formula, space group, system, theory, remark, result
trigonal YGaGe, P3m1, "(11-20) face, 8.2 Å film", LDA, -, electronic density of states near the Fermi level (within about 0.2 eV) 0.453 states/eV per atom
tetragonal Sc4AuGa3, P4/mmm, "neutral Au_{Ga} (site 2 of 2), 32-atom cell, from the pure elements", WC, doubtful: it includes the strain energy of another functional's geometry, energy of formation -0.5 eV